[r2SCAN] monoclinic YLuS2Te (C2, #5): Debye temperature from elastic constants = 239.2 K
[HSE06] rhombohedral LuScC3N6 (R3, #146): Debye temperature from elastic constants = 399.4 K
[PBEsol] monoclinic LaAu6 (C2/c, #15): Debye temperature from elastic constants = 154.4 K
[PBEsol] monoclinic Ca3Mg2Al7 (C2/m, #12): Debye temperature from elastic constants = 471.2 K
[r2SCAN] orthorhombic TiTaNi2Al2Si2 (Pmm2, #25): Debye temperature from elastic constants = 453.9 K
[PBEsol] monoclinic Pd8Zn2Sb (C2/m, #12): Debye temperature from elastic constants = 279.5 K
[PBEsol] tetragonal Cs5HBr4 (I4/mmm, #139): Debye temperature from elastic constants = 116.9 K
[HSE06] monoclinic Au3Al3Se5S (Cm, #8): Debye temperature from elastic constants = 227.7 K